* ordered Ge$_{0.1}$Si$_{0.9}$ in P1, #1, neutral silicon-site vacancy (V$_{\mathrm{Si}}$) (site 3 of 9), supercell size: 30 atoms, chemical potential limit: Ge-rich: GGA-PBEsol (remark: doubtful) formation energy 2.52 eV
* GeSi$_2$N$_4$ in P2$_1$/m, #11, (010) slab, 4.4 Å thick layer: GGA-PBEsol electron affinity 5.24 eV